Computed values

formula & system & theory & remark & mixing energy relative to isostructural UO$_2$Br and UO$_2$Cl sheets [meV/atom] \\
\hline
U$_4$O$_8$BrCl$_3$ & nanosheet & optB86b-vdW+U+SOC & doubtful: it includes the strain energy of another functional's geometry & -0.694 \\
U2O4BrCl & sheet & optB86b-vdW+U+SOC & doubtful: it includes the strain energy of another functional's geometry & -0.375 \\